DFT results

Compound, System, Functional, Remark, Result
"InSe monolayer, free-standing, with one top-side Se point vacancy and one Hf atom", at the saddle point for penetration through the sheet, r²SCAN+rVV10, "the highest hop lies on one face, not in the crossing", height above the sheet's mid-plane 3.15 Å; Bader charge of Hf 1.36 e; shortest Hf-Se distance 2.47 Å; shortest Hf-In distance 2.83 Å; deformation energy of the sheet 2.68 eV
atomic phosphorus (one atom) on a freestanding monolayer h-BN nanosheet with a single N-site vacancy, "the relaxed defect's two sides differ, and one is called the upper, where it lands from above", r²SCAN+rVV10, -, height above the sheet's mid-plane 1.29 Å; Bader charge of P -0.47 e; magnetic moment in the PAW sphere of P 0.00 μB; shortest distance from the guest P to the sheet's B 1.88 Å; largest displacement of an atom of the sheet 1.07 Å; net spin moment 0.00 μB
"one Pd atom on free-standing monolayer 1H-MoS2 with one S vacancy in the upper face, at 4% biaxial tension", at the transition state for passing through, r²SCAN+rVV10, -, height above the sheet's mid-plane -1.50 Å; Bader charge of Pd 0.09 e; Hirshfeld moment of Pd 0.01 μB; net spin moment 0 μB; shortest Pd-S distance 2.23 Å; shortest Pd-Mo distance 2.45 Å
"1T-TiS₂ monolayer, free-standing, with one top-side S point vacancy and one Ga atom", at the site where it settles coming from above, r²SCAN+rVV10, this method missed its lab check, height above the sheet's mid-plane 3.21 Å
"1T-TiS₂ monolayer, free-standing, with one top-side S point vacancy and one Sb atom", at the saddle point for penetration through the sheet, r²SCAN+rVV10, -, height above the sheet's mid-plane -1.91 Å; Bader charge of Sb 0.67 e; Hirshfeld moment of Sb 0.02 μB; net spin moment 3 μB; shortest Sb-S distance 2.50 Å; shortest Sb-Ti distance 2.86 Å
one Ti atom on free-standing monolayer h-BN with a Stone-Wales defect, at its deepest site, r²SCAN+rVV10, the atom heals the defect, height above the sheet's mid-plane -2.05 Å; Bader charge of Ti 0.37 e; Hirshfeld moment of Ti 3.23 μB; net spin moment 4 μB; shortest Ti-N distance 2.49 Å; shortest Ti-B distance 2.51 Å
Cs single atom + 21.8° 5/7 tilt GB (B-B bonds) in free-standing h-BN monolayer, at the saddle point for penetration through the sheet, r²SCAN+rVV10, -, height above the sheet's mid-plane -0.21 Å; Bader charge of Cs 0.79 e; Hirshfeld moment of Cs 0.11 μB; net spin moment 1 μB; shortest Cs-B distance 2.49 Å; shortest Cs-N distance 2.58 Å
one Co atom on a free-standing trigonal-prismatic (1H) WSe₂ monolayer missing one Se atom from its upper face, "adsorption geometry, approach from the underside", r²SCAN+rVV10, this method missed its lab check, height above the sheet's mid-plane -2.65 Å